Simulation summary

With r²SCAN, we obtain for Na$_2$O$_{12}$Te$_3$Ti (#12) an energy offset between the first and second valence bands of 0.11 eV.

With r²SCAN, we obtain for Ca3Pt2Ag (P4/mmm) a CIELAB lightness L* of 88, a CIE 1976 a* coordinate of -1, a color parameter b* of 12 and a CIELAB chroma C* of 12.